Calculated properties

| Crystal | Space group | System | Method | Specific surface energy [J m⁻²] |
|---|---|---|---|---|
| TiIrSi | Pnma | (111) surface | r²SCAN | 2.39 |